HgCd2Te3 (Imm2) / Stillinger-Weber (force field) / bulk modulus B_0: 42 GPa
HfNbS4 (P-3m1), on the lattice of HfNbSe4 / PBEsol+DMFT / long-time d-shell moment in the paramagnet (maximum over sites): 0.314 μ_B / largest equal-time local magnetic moment of any d shell: 1.698 μ_B / quasiparticle mass enhancement: 1.232
WTeO6 (P2/m) / PBE0@PBE / computed lowest direct band-gap energy E_dir: 3.498 eV
V3CrC4 (P4/mmm) / mBEEF / heat of formation: -0.26 eV atom⁻¹